| compound | symmetry | system | theory | remark | result |
|---|---|---|---|---|---|
| I/Cu(111) at a coverage of 1.5 atoms/nm² | - | recoil ejection of CuI from the surface, kick along the outward normal to the group CuI as a whole with ligands that it shared with its neighbours, which has 9 Cu-Cu and 2 I-Cu bonds to the surface and whose Cu lies 2.22 Å below the highest atom, 0.66 nm² cell at 0 K | r2SCAN+rVV10 on r2SCAN geometries | the same calculation in r2SCAN missed its lab check on differences between elements' cohesive energies | frozen-atom removal energy (to take neutral CuI far away with every atom frozen) 5.32 eV |
| aqueous [Pt(C3H4N2)2(H2O)2]²⁺ | - | square planar, singlet, ligand bound by 2 ring N, protonated at ring N ×2; ligand, in any protonation state: imidazole | ωB97M-V/SMD//B3LYP-D4 with no outer waters | - | Wiberg bond order from Pt to the ligand's ring N 0.52; Wiberg bond order from Pt to water 0.29 |
| gas-phase reaction W(CH₃O)F₅ + CH₃OH → W(CH₃O)₂F₄ + HF | - | - | transition-state theory with Eckart tunneling on ωB97M-V//ωB97X-D3(BJ) | this method missed its lab check on rates | log10 of the reaction probability per collision (100 °C, high-pressure limit) -13.7; log10 of the reaction probability per collision (200 °C, high-pressure limit) -12.1; log10 of the reaction probability per collision (300 °C, high-pressure limit) -11.1; log10 of the reaction probability per collision (400 °C, high-pressure limit) -10.3 |
| In-Ga-Zn oxide (amorphous, 3:2:1 metal atomic ratio) | - | O atom (bonded to 1 Ga and 3 Zn; 2.73 Å from the defect) at an O vacancy (charge +2; the missing O was bonded to 1 In, 1 Ga and 2 Zn; nearest metals In at 2.2 Å, Zn at 2.3 Å, Ga at 2.5 Å, Zn at 2.6 Å and In at 3.6 Å) | DFT-r2SCAN | such values missed their lab check; a learned potential made the glass; includes a lasting rearrangement of the glass | quadrupole coupling C_Q of ¹⁷O 2.80 MHz; field-gradient asymmetry η 0.76 |
| Al3Sc | Pm-3m | randomly placed Re atoms on Al sites, 2.9 per 100 lattice sites, or 4% of the Al sites | DFT-PBEsol | - | density of states at the Fermi level 0.37 states/(eV atom) |
| gas-phase ligand exchange between CrO₂Cl₂ and AlH(CH₃)₂ to form CrH(O)₂Cl and Al(CH₃)₂Cl | - | - | ωB97X-D3(BJ) | a species has a lower, rearranged form | reaction entropy at 298 K and 1 bar 11.4 J/(mol K); zero-point contribution to the reaction enthalpy 2.4 kJ/mol |
| H at an interstitial site in amorphous In-Hf oxide (In:Hf = 5:1 at. ratio) | - | 155-atom model no. 3, EF = E_CBM, chemical potential from ½H₂ | DFT-HSE06 | a learned potential made the glass; not checked against measurements | formation energy at the most stable site (charge +1) -0.95 eV; formation energy at the most stable site (charge -1, counting only the hydride at -1) 0.76 eV |
| amorphous gallium-zinc oxide (5:1 Ga:Zn) | - | Ga atom (bonded to 4 O; 3.21 Å from the defect) at an O vacancy holding one H (charge -1; as H on metal; the missing O was bonded to 3 Ga; nearest metals Ga at 1.5 Å, Ga at 1.5 Å, Ga at 1.8 Å, Ga at 3.3 Å and Ga at 3.5 Å) | HSE06 on r2SCAN geometries | such values missed their lab check; a learned potential made the glass; metals trap two of the electrons | quadrupole coupling C_Q of ⁷¹Ga 13.6 MHz |
| SiC | P6₃mc | interstitial Ni at the Si core of the Frank partial of vacancy type, 4H polytype, b = 1/4[0001], ξ along ⟨11-20⟩, faulted (0001) plane, lowest-energy core among those searched, 12.3 Å line length per defect | DFT-r2SCAN | - | distance from Ni to its nearest atom (in the bulk, charge 0) 1.98 Å; Löwdin charge of Ni (in the bulk, charge 0) 0.68 e; relaxation volume (in the bulk, charge 0) 8.6 Å³ |
| a 3-atom In cluster on β-Si3N4(10-10) with 4.5 NH2 and 4.5 NH per nm² | - | unreacted with the surface | rev-vdW-DF2 | the same calculation in r2SCAN+rVV10 missed its lab check; may include a change of the surface itself; the flat form isn't level | energy of the heaped or upright form less the flat-lying form 0.17 eV |
| N_O substitutional defect near the SiO₂/Al₀.₂₅Ga₀.₇₅N interface, polar-face model | - | depth 2.1 Å in a-SiO₂ from interface 2 (N-face Al₀.₂₅Ga₀.₇₅N (000-1) against SiO₂), site coordinated by 1 Ga and 1 Si | DFT-HSE06 | one site in one model; this method missed its lab check | isotropic N-14 hyperfine coupling of the atom with the most spin (charge state 0) 26.1 MHz |
| Mo₂C | Pbcn | interstitial tantalum atom (Taᵢ) | DFT-r2SCAN | not checked against measurements; it pushes an atom of Mo off its site | solution energy (against bulk Ta) 4.95 eV |